First-principles data

| Formula | Case | measured | Theory | Remark | Result |
|---|---|---|---|---|---|
| GaAs (100)/AlAs (100) heterostructure, lattice match 2 | - | the interface of GaAs with AlAs: valence band offset 0.5 eV (GaAs's edge is the higher) | r2SCAN+rVV10 with HSE06 band edges | - | valence band offset (GaAs relative to AlAs) 0.62 eV |
| amorphous Mg0.7Si0.3O1.3/GaN interface | - | - | DFT-r2SCAN | a learned potential made the glass | dielectric film density 2.801 g/cm3; ε_inf (insulator) 2.596 |
| Mo3Cr on amorphous ZrO2 | - | - | DFT-r2SCAN | a learned potential made the glass | vacuum work function of the separated metal slab 4.120 eV; work per unit area to separate the interface without relaxation 2.947 J/m2 |
| film of Ta2O5 (100) on single-layer MoS2 | - | - | r2SCAN+rVV10 | carriers leaked into the film; an idealized interface; this method failed its lab check | reciprocal of the frozen-ion interface capacitance per unit area 8.6 m²/F; interface contribution to EOT (frozen ions) 3.0 Å |
| Pt-for-Pd substitution at the interface of an Pd(001) film on GaAs(001) | 1.56×10¹⁴ per cm² | - | DFT-r2SCAN | an idealized interface; this method failed its lab check on Si and Ge | energy with respect to the main interfacial site when replacing Pd in the first atomic layer of palladium 0.00 eV; ΔE (substituting for Pd in Pd atomic layer 2, relative to the main interface site) 0.00 eV; energy of the substitutional solute deep inside the Pd region, relative to the primary interface site -0.02 eV |
| NiAs/ZnO (10-10) contact | - | - | DFT-r2SCAN | - | interfacial energy γ 1.25 J/m2 |
| film of Tl (0001) on B2O3 (01−11) | - | - | r2SCAN+rVV10 | this method failed a lab check: a work of adhesion's change between two substrates | reversible work per unit area to separate the interface into two free surfaces 0.28 J/m2; work of adhesion (capped at twice the metal surface energy) 0.28 J/m2; θ_c 114 deg |
| film of LaRh2 (111) on Bi2Se3 (0001) | - | - | r2SCAN+rVV10 | - | smallest cross-interface atomic separation 2.40 Å; potential step due to the interface dipole -2.18 eV |
| Pnnm CaCl2(100) on F-43m BeTe(110) | - | - | r2SCAN+rVV10 with HSE06 band edges | - | valence band offset (CaCl2 relative to BeTe) -3.73 eV; conduction band offset (CaCl2 relative to BeTe) 0.93 eV |
| film of WSi2 (110) on trigonal La2O3 (0001) | - | - | r2SCAN+rVV10 | this method failed a lab check: work of separation | work per unit area to separate the interface into two free surfaces 1.15 J/m2 |
| WP2/4H-SiC (0001) contact | - | - | DFT-r2SCAN | - | interfacial energy γ 1.53 J/m2 |
| film of TeO2 (100) on Ni (100) | - | - | r2SCAN+rVV10 | an idealized interface; this method failed its lab check | static (relaxed-ion) inverse interfacial capacitance -0.7 m²/F; added EOT (electronic + ionic response) -0.2 Å |